Calculated properties

Compound; Symmetry; System; Theory; Remark; Result
Cd3ZnS3Te; R3m; -; r2SCAN meta-GGA; -; minimum optical phonon frequency ω_min at the Γ point (imaginary modes negative) 47.76 cm^-1
Mg2CdZnS4; I-42m; -; r2SCAN meta-GGA; -; low-frequency dielectric constant 7.5
VZr5C2N4; P-6m2, No. 187; -; DFT (PBEsol); -; "C33 549.0 GPa; C44 100.3 GPa; ν (Hill average) 0.269; polycrystalline longitudinal elastic wave velocity vl 7.885 km s⁻¹; polycrystalline transverse sound velocity 4.433 km s⁻¹; θD^el 650.0 K"
SnHgSe; Cmme, No. 67; +2% biaxial strain in the (001) plane; SCAN+rVV10; -; volume per atom 27.7 Å^3/atom
Mg2BaO3; Immm, No. 71; +0.8% biaxial strain in the (100) plane; HSE06+BSE; -; n at 589 nm including e–h interaction 2.017
yttrium scandate; Imma, No. 74; at 5 GPa; r2SCAN meta-GGA; -; volume per atom 12.2 Å^3/atom
La2TeS; R-3m; -; DFT (PBEsol); -; bulk resistivity at room temperature 37.0 μΩ cm
Al2Mg2Se5; P-3m1, No. 164; -; r2SCAN+D3(BJ); without LO-TO splitting; highest Γ-point phonon frequency 483 cm^-1
silver indium telluride; I-42m, No. 121; -; PET-MAD-S 1.6+D3(BJ) (machine-learned potential); -; "C44 0.49 GPa; Γ-point frequency of the computational cell's topmost phonon branch 212.3 cm^-1; ν (Hill average) 0.377"
Sn2PbHgTe4; P2/m, No. 10; -; DFT-LDA; -; E_form -0.23 eV/atom
tungsten ditelluride; R3m, No. 160; -1.5% biaxial strain in the (0001) plane; rev-vdW-DF2; -; volume per atom 25.3 Å^3/atom
VCuO3; Cm, No. 8; -; r2SCAN meta-GGA; doubtful; "ε∞ (isotropic average) 7.239; n_avg (long-wavelength limit, mean over directions) 2.691"
AgSc3Mg4; Im-3m, No. 229; -; DFT (PBEsol); -; volume per atom 21.5 Å^3/atom
GaSb3Se3Te3; Pm, No. 6; -; r2SCAN+rVV10; -; calculated E_gap 0.00 eV
CsKHgSe2; I-4m2; -; HSE06 hybrid DFT; -; E_form -0.78 eV/atom
Ge2As2O; Cmc21, No. 36; -; SevenNet-l3i5 (machine-learned potential); -; "arithmetic mean of the Voigt and Reuss shear moduli 11.12 GPa; polycrystalline Young's modulus (Hill) 27.69 GPa; ν (Hill average) 0.245; polycrystalline longitudinal elastic wave velocity vl 2.738 km s⁻¹; polycrystalline transverse sound velocity 1.590 km s⁻¹; θD^el 183.4 K"
Cs2PoBrCl5; I4mm, No. 107; +3% biaxial strain in the (100) plane; DD-r2SCANH; -; calculated E_gap 5.34 eV
ZrSeTe; C2/m, No. 12; +1.6% uniaxial strain along [100]; r2SCAN+rVV10; -; calculated E_gap 0.00 eV
CdAu2GeSe2S2; P1, No. 1; -; HSE06 hybrid DFT; -; volume per atom 26.1 Å^3/atom
CoSc4; I4/m, No. 87; +1% biaxial strain in the (100) plane; HSE06 hybrid DFT; -; "DOS within ~0.2 eV of EF 0.766 states/eV per atom; energy difference ΔE with respect to the unstrained lattice 0.388 meV per atom; mean biaxial stress (tension positive) 0.643 GPa"
Si7C; Amm2, No. 38; +3.38% shear strain between [100] and [001]; r2SCAN meta-GGA; -; "DOS within ~0.2 eV of EF 0.065 states/eV per atom; energy difference ΔE with respect to the unstrained lattice 5.331 meV per atom; shearing stress 2.869 GPa"
OsNaCsO4; I-4, No. 82; -1.5% biaxial strain in the (100) plane, other dimensions held; DFT (PBEsol); -; low-frequency dielectric constant 4.8
GaY3MgSi; I4/mmm, No. 139; -; HSE06 hybrid DFT; -; E_form -0.44 eV/atom
Al2GaIn2N5; R3m, No. 160; -1% uniaxial strain along [1-100]; DD-r2SCANH; -; calculated direct gap Eg,dir 2.316 eV
MgY2Ag; P4/mmm; -; vdW-DF3-opt1; without LO-TO splitting; highest Γ-point phonon frequency 229 cm^-1
CuV3; Cmmm, No. 65; at 5 GPa; DFT-LDA; -; minimum optical phonon frequency ω_min at the Γ point (imaginary modes negative) 100.9 cm^-1
YAcRb2Te3S; Pm, No. 6; -; DFT (PBEsol); -; "harmonic mean of the directional hole effective masses 0.418 m0; arithmetic mean of the Voigt and Reuss shear moduli 15.81 GPa; polycrystalline Young's modulus (Hill) 39.56 GPa; Γ-point frequency of the computational cell's topmost phonon branch 207.2 cm^-1; alloy formation enthalpy from the P2/m parent compounds Rb2AcYTe4 and Rb2AcYS4 36.36 meV per atom; ν (Hill average) 0.251"
AlHg2LiSe4; I-4, No. 82; +3% biaxial strain in the (110) plane; r2SCAN meta-GGA; doubtful; low-frequency dielectric constant 15.5
SnAl3; Pm-3m, No. 221; -; r2SCAN meta-GGA; doubtful; mean carrier speed at the Fermi energy 11.13 10⁵ m/s
MnTiTe4; P-3m1, No. 164; +2.25% shear strain between [11-20] and [0001]; HSE03; -; calculated E_gap 0.00 eV
RhSc2Mg; P4mm, No. 99; at 6 GPa; DFT-LDA; -; magnetic moment per atom 0.00 μB/atom
Ag3Au2Sn; C2; -; WC; doubtful: it includes the strain energy of another functional's geometry; alloy formation enthalpy from the R32 parent compounds Au5Sn and Ag5Sn -30.94 meV per atom